Within r²SCAN, SrMgAsCl (space group R3m) is found to have a ΔE_f of -1.61 eV/atom.
Within DFT-LDA, GaAlTe3 (space group Cmc2_1) is found to have a ΔE_f of -0.35 eV/atom.
Within HSE, CuTaN2 (space group I4_1/amd) is found to have a ΔE_f of -0.55 eV/atom.
Within r²SCAN+rVV10, SrCaNiGa (space group R3m) is found to have a ΔE_f of -0.29 eV/atom.
TiRu4Al3 (space group I4/mmm) was studied in rVV10, where its ΔE_f equals -0.70 eV/atom.
Within MS1, ZnScSe2 (space group P4/mmm) is found to have a ΔE_f of -1.02 eV/atom.
ZrCu2Sn (space group Fm-3m) was studied in r²SCAN, where its ΔE_f equals -0.17 eV/atom.
Ti3Ru2Ga (space group P4/mmm) was studied in vdW-DF-cx, where its ΔE_f equals -0.63 eV/atom.